1. bare Ru(0001) slab, surface Ru atom (bonded to 9 Ru, and to N and Zr of the adsorbate; 0.2 Å above the adsorbate-free surface's top heavy atom; one of 2 alike) beside intact adsorbed Zr(NEtMe)4, at a coverage of 0.63/nm²: PBEsol ΔSCF on r2SCAN+rVV10 geometries (remark: its lab check passed, but had no case like this) Ru 3d5/2 BE (vs. E$_{F}$, one-point calibration to experiment) 279.74 eV, Ru 3d5/2 binding energy shift relative to the substrate peak -0.25 eV